Computed values

At the DFT (r2SCAN) level, Sr2ScPd4Sn3 (No. 115) shows a N(EF) of 0.46 per eV per atom.